Crystal; Symmetry; System; Functional; Calculated electronic band gap [eV]
Na2Sc2SnS6; C2/m; start: r²SCAN; GW (G0W0 from r2SCAN); 2.7
calcium actinium zirconium telluride (CaAc2ZrTe6); #14; -; rev-vdW-DF2; 0.7
H6 O5 Si4; #150; -; HSE06; 6.5
sodium disilicate (Na2Si2O5); #13; -; HSE06; 6.2